When the perovskite compound SrTiO₃ ((111) film clamped to the lattice of SrNbO3, space group Cc, pseudocubic axes a ≤ b ≤ c) is calculated with PBEsol on r2SCAN+rVV10 geometries (remark: this method missed its lab check), the optical dielectric constant along the a axis is 5.66, the electronic dielectric constant ε_∞ along b is 5.79 and the ε_∞ (E ∥ c) is 5.81.
We ran DFT-LDA on an anatase cell of 8 TiO₂ units with 1 of its titanium atoms replaced by zirconium ((101) film at +2% biaxial strain, space group P1, the ideal anatase cell's axes) (remark: the same calculation in PBEsol on the r2SCAN+rVV10 structure missed its lab check) and found that its optical dielectric constant along the a axis is 6.71, its electronic dielectric constant ε_∞ along b is 6.38 and its ε_∞ (E ∥ c) is 5.96.
When r-TiO₂ (rutile phase) ((100) film at +0.5% biaxial strain, space group C2, the ideal rutile cell's axes) is calculated with DFT (PBEsol) (remark: the same calculation in PBEsol on the r2SCAN+rVV10 structure missed its lab check; its symmetry isn't settled), the optical dielectric constant along the a axis is 7.24, the electronic dielectric constant ε_∞ along b is 7.32 and the ε_∞ (E ∥ c) is 8.79.
When rutile TiO2 with 1 Ga for Ti and 1 interstitial Li in 8 formula units (lowest arrangement found, stress-free, space group P-1, the ideal rutile cell's axes a ≤ b) is calculated with DFT (PBEsol) (remark: the same calculation in PBEsol on the r2SCAN+rVV10 structure missed its lab check), the optical dielectric constant along the a axis is 6.32, the electronic dielectric constant ε_∞ along b is 6.59 and the ε_∞ (E ∥ c) is 7.73.
When RP-phase Ba₂SnO₄ (stress-free I4/mmm crystal, undistorted RP cell directions, a no longer than b) is calculated with DFT (PBEsol) (remark: the same calculation in PBEsol on the r2SCAN+rVV10 structure missed its lab check), the optical dielectric constant along the a axis is 4.35, the electronic dielectric constant ε_∞ along b is 4.35 and the ε_∞ (E ∥ c) is 4.50.
We ran PBEsol on r2SCAN+rVV10 geometries on the perovskite compound CaZrO₃ ((111) epilayer with -2% biaxial strain, sp. gr. P21/c, pseudocubic a ≤ b ≤ c) (remark: this method missed its lab check) and found that its optical dielectric constant along the a axis is 4.62, its electronic dielectric constant ε_∞ along b is 4.72 and its ε_∞ (E ∥ c) is 4.72.
We ran PBEsol on r2SCAN+rVV10 geometries on the perovskite compound SrTiO₃ (stress-free, space group Cc, pseudocubic axes a ≤ b ≤ c) (remark: this method missed its lab check; its symmetry isn't settled) and found that its optical dielectric constant along the a axis is 6.24, its electronic dielectric constant ε_∞ along b is 6.26 and its ε_∞ (E ∥ c) is 6.26.
When rutile TiO2 with 2 Al for Ti and 1 O vacancy in 8 formula units (lowest arrangement found, (100) film clamped to the lattice of RuO2, space group Cm, the ideal rutile cell's axes) is calculated with DFT-LDA (remark: the same calculation in PBEsol on the r2SCAN+rVV10 structure missed its lab check; functionals give different space groups), the optical dielectric constant along the a axis is 5.73, the electronic dielectric constant ε_∞ along b is 5.74 and the ε_∞ (E ∥ c) is 6.42.